Simulation summary

| Formula | Space group | Method | Remark | Longitudinal wave velocity of the polycrystalline aggregate [km/s] | vt (polycrystal) [km/s] | θD^el [K] | measured |
|---|---|---|---|---|---|---|---|
| In3Sn2PbSb3 | R3 | DFT (PBEsol) | - | 3.003 | 1.575 | 171.3 | - |
| triclinic Ag2ScGaSSe3 | P1 | SG4 | - | 3.092 | 1.424 | 165.1 | - |
| cubic TaNbMoNi | F-43m | MACE-MPA-0 (machine-learned potential) | - | 5.084 | 2.248 | 302.0 | - |
| cubic MnCoNiAl | F-43m | PET-OMat-S (machine-learned potential) | - | 6.279 | 3.406 | 496.1 | - |
| RbVN2 | Fd-3m | rev-vdW-DF2 | - | 6.399 | 3.123 | 399.8 | - |
| In2GaP2As | C2 | PET-OMAD-S+D3(BJ) (machine-learned potential) | - | 4.673 | 2.486 | 288.0 | - |
| monoclinic Zr4SeS | C2/m | DFT (PBEsol) | - | 5.593 | 3.049 | 370.2 | - |
| cubic NaAu3TiS4 | P-43m | PET-MAD-S 1.6 (machine-learned potential) | - | 3.534 | 1.708 | 201.1 | - |
| MgScCu2Ag2 | Imm2 | DFT (PBEsol) | - | 4.865 | 2.552 | 334.8 | - |
| cubic Ba2ScAsO6 | Fm-3m | SevenNet-0 (machine-learned potential) | - | 6.455 | 3.715 | 518.4 | - |
| triclinic CuCdHgAs2O8 | P1 | DFT (PBEsol) | - | 3.740 | 1.823 | 253.8 | - |
| BaSr2CaSeS3 | Pm | DFT (PBEsol) | - | 4.827 | 2.807 | 306.4 | - |
| orthorhombic Y2Fe4SnSi3 | Amm2 | DFT (PBEsol) | doubtful: it relaxed to a cell whose proportions differ from the given one's by over 8% | 5.769 | 2.912 | 389.5 | - |
| cubic PtAlGe | F-43m | PET-OMAD-S (machine-learned potential) | - | 4.035 | 1.556 | 203.5 | - |
| AgCr4NiTe8 | F-43m | PET-OMat-S (machine-learned potential) | - | 3.348 | 1.524 | 173.4 | - |
| orthorhombic Al4AsP3 | Amm2 | DFT (PBEsol) | - | 7.225 | 4.035 | 484.7 | - |
| monoclinic Zn2Cd4Te5Se | Cm | DFT (PBEsol) | - | 3.405 | 1.691 | 179.9 | - |
| triclinic In2Ga4NP4As | P1 | MACE-MPA-0+D3(BJ) (machine-learned potential) | - | 5.049 | 2.680 | 326.2 | - |
| monoclinic K3YLu2Te6 | C2/m | HSE06 hybrid DFT | - | 3.246 | 1.901 | 191.7 | - |
| cubic CaAgSb | F-43m | DFT (PBEsol) | - | 4.013 | 2.198 | 248.6 | - |
| monoclinic SrCdIn | C2/m | DFT (PBEsol) | - | 3.465 | 2.023 | 219.6 | - |
| cubic boron phosphide | - | DFT (PBEsol) | - | 11.36 | 7.380 | 1066 | Debye temperature 1025 K (zincblende) |
| cubic TlZnF3 | Pm-3m | PET-MAD-S 1.6 (machine-learned potential) | - | 3.997 | 2.033 | 281.8 | - |
| orthorhombic Sc2Fe2Al | Immm | DFT (PBEsol) | - | 6.031 | 3.046 | 406.9 | - |
| half-Heusler TiPtSn | - | r2SCAN meta-GGA | - | 4.827 | 2.495 | 307.5 | - |
| monoclinic Cu3In2GaTe6 | Cm | r2SCAN meta-GGA | - | 3.573 | 1.848 | 199.7 | - |
| Mg2AuAs | Fm-3m | MACE-MPA-0 (machine-learned potential) | - | 3.385 | 1.137 | 144.2 | - |
| FrCs2K3Br6 | C2/m | DFT (PBEsol) | - | 2.462 | 1.335 | 128.7 | - |
| L21 Co2FeSn | - | SevenNet-0 (machine-learned potential) | - | 4.908 | 1.569 | 225.3 | - |
| Cs2SrOsO6 | Fm-3m | SevenNet-l3i5+D3(BJ) (machine-learned potential) | - | 4.284 | 2.271 | 292.1 | - |
| cubic LiHfRhGe | F-43m | PET-MAD-S 1.6 (machine-learned potential) | - | 4.403 | 2.035 | 276.8 | - |
| cubic Ta2TiIr | Fm-3m | PET-MAD-S 1.6 (machine-learned potential) | - | 4.326 | 2.125 | 280.6 | - |